Simulation summary

Formula; Symmetry; Theory; Root-mean-square displacement of Nd along one axis at 0 K [angstrom]; Root-mean-square displacement of N along one axis at 0 K [angstrom]; Root-mean-square displacement of Te along one axis at 0 K [angstrom]
Nd4N2Te3; Pnma; r2SCAN+rVV10; 0.036; 0.056; 0.040